Calculated properties

Q: What does HSE06 on r2SCAN geometries give for an O atom (neighbours Ga at 1.83 Å (which has 3 O), In at 2.13 Å (5 O), In at 2.13 Å (6 O); 2.98 Å from the defect) at an O vacancy with one H 3.9 Å away (charge 0; as H on metal; the missing O was bonded to 1 In and 2 Ga; the metals nearest to the vacant site are Ga at 1.4 Å, In at 2.2 Å, In at 2.5 Å, In at 2.6 Å and In at 3.6 Å) in amorphous In-Ga-O with In:Ga = 3:1 (remark: not checked against measurements; a learned potential made the glass; this form is never the stable one in HSE06)?
A: The isotropic ¹⁷O hyperfine coupling is -38.9 MHz, the principal ¹⁷O hyperfine value (smallest in size) is -27.1 MHz, the principal ¹⁷O hyperfine value (middle in size) is -27.4 MHz and the principal ¹⁷O hyperfine value (largest in size) is -62.1 MHz.

Task: estimate the LAK on r2SCAN geometries result for an O atom (neighbours Ga at 1.80 Å (which has 3 O), Ga at 1.86 Å (5 O), Zn at 2.00 Å (4 O); 3.19 Å from the defect) at an O vacancy holding one H (charge 0; as H on metal; the missing O was bonded to 2 Ga and 1 Zn; nearest metals Ga at 1.7 Å, Ga at 1.8 Å, Zn at 2.0 Å, Zn at 3.8 Å and In at 3.8 Å) in amorphous InGaZnO4 (remark: not checked against measurements; a learned potential made the glass; it may ionize in a larger cell; this form is never the stable one in HSE06).
Answer: isotropic ¹⁷O hyperfine coupling -62.6 MHz, principal ¹⁷O hyperfine value (smallest in size) -48.1 MHz, principal ¹⁷O hyperfine value (middle in size) -48.5 MHz and principal ¹⁷O hyperfine value (largest in size) -91.3 MHz

Task: estimate the r2SCAN meta-GGA result for an O atom (neighbours Ga at 1.85 Å (which has 5 O), Ga at 1.87 Å (4 O), Ga at 1.91 Å (3 O); 5.02 Å from the defect) at an O vacancy holding one H (charge 0; as H on metal; the missing O was bonded to 3 Ga; nearest metals Ga at 1.9 Å, Ga at 2.1 Å, Ga at 2.1 Å, Ga at 3.1 Å and Ga at 3.6 Å) in amorphous-phase Ga2O3 (remark: not checked against measurements; a learned potential made the glass; this form is never the stable one in HSE06).
Answer: isotropic ¹⁷O hyperfine coupling -115 MHz, principal ¹⁷O hyperfine value (smallest in size) -105 MHz, principal ¹⁷O hyperfine value (middle in size) -106 MHz and principal ¹⁷O hyperfine value (largest in size) -135 MHz